{"compound": "cubic lanthanum sesquioxide", "system": "Ti interstitial", "method": "r2SCAN meta-GGA", "remark": "the spin is unsure; a lower state may be missing", "local magnetic moment on the Ti atom in charge state +2, within its PAW sphere [μ_B]": 1.38, "local magnetic moment on the Ti atom in charge state +1, within its PAW sphere [μ_B]": 1.91, "local magnetic moment on the Ti atom in charge state 0, within its PAW sphere [μ_B]": 1.89}